First-principles data

DFT-r2SCAN predicts that orthorhombic Au2Rh2La3Ge4 (Immm, no. 71) has a density of states at the Fermi energy of 0.55 per eV per atom.